Simulation summary

The (354) surface of cubic nickel (Ni) in Fm3̄m, #225 (unreconstructed (111) vicinal) was studied in DFT-PBEsol (remark: not checked against measurements), where its E_surf equals 2.6 J m-2. In experiments on Ni (Fm-3m), the mean surface energy is 1.9 J/m² (solid-vapour, near melting point).

The (112) surface of cubic cobalt (Co) in Fm3̄m, #225 (unreconstructed (111) vicinal) was studied in r2SCAN+rVV10 on rescaled PBEsol geometries (remark: not checked against measurements), where its E_surf equals 3.0 J m-2. In the lab, Co (Fm-3m) shows a mean surface energy of 2.282 J/m² (high temperature, near melting point).

an unsupported (2̄01) thin film of β-phase (C2/m) Ga₂O₃ with a thickness of 6 cation layers (1 exchanges of one O for 2 Cl on each face per 45 Å² cell, 2×1 supercell, hkl referred to 12.2 × 3.0 × 5.8 Å) was studied in LDA on r2SCAN+rVV10 geometries (remark: not checked against measurements), where its E_surf (mean of both faces, relative to the crystal and free HCl and H2O at 0 K) equals 0.4 J m-2, its energy relative to the bulk β (C2/m) phase and free HCl and H2O at 0 K equals 102.5 meV per cation, its energy of the exchange reaction between the bare film and HCl, evolving H₂O, per O replaced by 2 Cl (negative if exothermic) equals -1.778 eV and its absolute vacuum-level difference between the two surfaces equals 0.00 eV.

a free-standing (100) film of 6 cation layers cut from body-centred tetragonal (P42/mnm) AlN (indexed on a 5.3 × 5.3 × 3.1 Å cell, 2×1 cell, with 3 H2O taken up on each face per 33 Å² cell) was studied in r2SCAN+rVV10 (remark: this method missed its lab check), where its E_surf (mean of both faces, relative to the crystal and free H2O at 0 K) equals -1.9 J m-2 and its adsorption energy per H₂O relative to the bare film (negative if favorable) equals -2.587 eV.

a freestanding (100)-oriented ZrO₂ thin film 3 cation layers thick, cut from the ferroelectric orthorhombic Pca2_1 phase (polar axis along c, clean surfaces) was studied in r2SCAN on r2SCAN+rVV10 geometries (remark: not checked against measurements; it may have no barrier to the lower form; only metastable), where its E_surf (mean of both faces) equals 1.9 J m-2, its E_rel (reference: bulk monoclinic P21/c) equals 1070.5 meV per cation and its absolute vacuum-level difference between the two surfaces equals 0.23 eV.

Within r2SCAN+rVV10, an isolated (0001)-oriented La₂O₃ film with 4 cation layers, taken from the hexagonal P-3m1 structure (2×2 slab with NH₃ adsorbed on both sides, 1 per 53 Å² on each, indexed to a 3.9 × 3.9 × 6.1 Å cell) (remark: not checked against measurements) is found to have an E_surf (mean of both faces, relative to the crystal and free NH3 at 0 K) of 0.8 J m-2, an energy relative to bulk hexagonal (P-3m1) phase and free NH₃ at 0 K of 325.6 meV per cation and an adsorption energy per NH₃ relative to the bare film (negative if favorable) of -0.641 eV.

Within r2SCAN on r2SCAN+rVV10 geometries, free-standing wz-GaN(101̄0) (bulk space group P6_3mc, thickness of 6 cation layers) (p(2×1) cell, clean slab) (remark: not checked against measurements) is found to have an E_surf (mean of both faces) of 1.9 J m-2, an energy above the bulk wurtzite phase (P63mc) of 322.3 meV per cation and an absolute vacuum-level difference between the two surfaces of 0.00 eV.

Within PBEsol on r2SCAN+rVV10 geometries, an isolated SnO₂(001) slab of 3 cation planes built from the α-PbO₂-like Pbcn phase (indices based on a 4.7 × 5.7 × 5.2 Å unit cell, bare surfaces) (remark: not checked against measurements) is found to have an E_surf (mean of both faces) of 1.6 J m-2, a relative energy with respect to the bulk rutile phase (P42/mnm) of 918.4 meV per cation, an energy of the bulk counterpart above bulk rutile (P42/mnm) of 42.4 meV per cation and an absolute vacuum-level difference between the two surfaces of 0.00 eV.